Simulation summary

U2Co3Be in P63/mmc, (20-23) surface, no spin by DFT (PBEsol) → surface energy per unit area 2.76 J m⁻²
CdZnSn₂N₄ in Pc, #7, (110) surface by r2SCAN+rVV10 (remark: may be polar) → surface energy per unit area 1.70 J m⁻²
VRh₃ in Pm3̄m, #221, (221) surface by DFT (r2SCAN) → surface energy per unit area 2.70 J m⁻²
CaAuH in Cmcm, #63, (111) surface by DFT (r2SCAN) → surface energy per unit area 0.52 J m⁻²
ScHfMo₃C₅ in P6₃mc, #186, (202̄1) surface by DFT (r2SCAN) → surface energy per unit area 2.64 J m⁻²
LiMgMnIn₁₄As₁₆ in Fmm2, #42, (111) surface by r2SCAN+rVV10 → surface energy per unit area 0.70 J m⁻²
hexagonal CuS, (101̄0) surface by DFT (r2SCAN) → surface energy per unit area 0.47 J m⁻²
Mn₂CoAs₃ in P6₃/mmc, #194, (101̄2) surface by DFT (r2SCAN) → surface energy per unit area 1.07 J m⁻²
HgCdNb₂O₇ in Ima2, #46, (110) surface by DFT (r2SCAN) → surface energy per unit area 1.56 J m⁻²
Nb₃Ni₂Si in Imma, #74, (013) surface, nonmagnetic calculation by DFT (r2SCAN) → surface energy per unit area 2.56 J m⁻²
Li₄Ca₄Si₂S₅ in P3̄m1, #164, (0001) surface by DFT (r2SCAN) → surface energy per unit area 0.36 J m⁻²
Ba₁₂Br₅F₁₉ in P6̄2m, #189, (112̄0) surface by DFT (r2SCAN) → surface energy per unit area 0.39 J m⁻²
KTaTeO₆ in Imma, #74, (011) surface by DFT (r2SCAN) (remark: may be polar) → surface energy per unit area 1.50 J m⁻²
K₃Ta₃Si₂O₁₃ in P6̄2m, #189, (101̄0) surface by DFT (r2SCAN) → surface energy per unit area 1.06 J m⁻²
Sm₆Os₅Be₇ in P6₃/mcm, #193, (112̄0) surface by DFT (r2SCAN) → surface energy per unit area 1.20 J m⁻²
CdSe₃I₂ in P1̄, #2, (101) surface by DFT (r2SCAN) → surface energy per unit area 0.05 J m⁻²
CrVO4-type TlPO₄, (010) surface by r2SCAN+rVV10 → surface energy per unit area 1.03 J m⁻²
Be₂Si₂SbAs₃ in C2, #5, (301̄) surface by DFT (r2SCAN) → surface energy per unit area 0.98 J m⁻²
Ni₃Rh₂CdGa₄Pb in P4/nmm, #129, (001) surface, nonmagnetic calculation by DFT (r2SCAN) → surface energy per unit area 0.36 J m⁻²
BAsO₃ in P3̄, #147, (011̄1) surface by r2SCAN+rVV10 → surface energy per unit area 0.20 J m⁻²
K₂TaNbO₆ in P4/mmm, #123, (101) surface by DFT (r2SCAN) → surface energy per unit area 1.17 J m⁻²
Sr₈InSn₇O₂₄ in P1̄, #2, (100) surface by DFT (r2SCAN) → surface energy per unit area 1.21 J m⁻²
NiAlBO₄ in Pnma, #62, (010) surface by r2SCAN+U → surface energy per unit area 1.43 J m⁻²
Li3Ag2AuGa4Al2O12 in C2/m, (010) surface by DFT (r2SCAN) → surface energy per unit area 1.42 J m⁻²